First-principles data

the ligand-exchange pathway from SnCl2 + Al(C2H5)3 to Sn(C2H5)Cl + Al(C2H5)2Cl in the gas phase was studied in PBE0-D3(BJ)//ωB97X-D3(BJ) (remark: not checked against measurements), where its transition-state enthalpy at 298 K (relative to the separated reactants, singlet path, step 2 of 2) equals -72.4 kJ/mol. Mo(CO)5 + HBr → MoHBr(CO)5 (gas phase, oxidative addition) was studied in PBE0-D3(BJ)//ωB97X-D3(BJ) (remark: the same calculation in ωB97M-V missed its lab check on activation energies; part of the path wasn't followed, so the barrier may be higher), where its transition-state enthalpy at 298 K (relative to the separated reactants, singlet path, step 2 of 2) equals -39.4 kJ/mol. the gas-phase ligand exchange Ni(acac)2 + Al(CH3)3 → Ni(acac)(CH3) + Al(acac)(CH3)2 (acac: acetylacetonate) was studied in ωB97M-V//ωB97X-D3(BJ) (remark: not checked against measurements; a ground state's spin is unsure), where its transition-state enthalpy at 298 K (relative to the separated reactants, triplet path, step 2 of 2) equals -56.9 kJ/mol. the ligand-exchange pathway from WO2(C2H5)Cl + Zn(C2H5)2 to WO2(C2H5)2 + Zn(C2H5)Cl in the gas phase was studied in r2SCAN-D4//ωB97X-D3(BJ) (remark: not checked against measurements; DFT didn't confirm the whole path; the saddle lies below the separated products; part of the path wasn't followed, so the barrier may be higher), where its transition-state enthalpy at 298 K (relative to the separated reactants, singlet path) equals -44.9 kJ/mol.